Formula & Space group & Theory & Result \\
\hline
Co2RhTi3 & P4/mmm, tetragonal & DFT-r2SCAN & near-Fermi-level density of states (DOS, window half-width ≈ 0.4 eV) 0.791 states/eV per atom; spin polarisation near the Fermi level 44.17 % \\
CoInO4 & P21/c & LDA+U & near-Fermi-level density of states (DOS, window half-width ≈ 0.4 eV) 0.426 states/eV per atom; spin polarisation near the Fermi level -69.73 %; largest single-site spin moment (m_max) 0.934 μB \\
Al2HfN2 & C2/m & r²SCAN+D3(BJ) & near-Fermi-level density of states (DOS, window half-width ≈ 0.4 eV) 0.283 states/eV per atom \\
Cr2MoRu & R-3m & DFT-r2SCAN & near-Fermi-level density of states (DOS, window half-width ≈ 0.4 eV) 1.419 states/eV per atom; highest zone-center phonon frequency of the computed cell 239.1 cm⁻¹ \\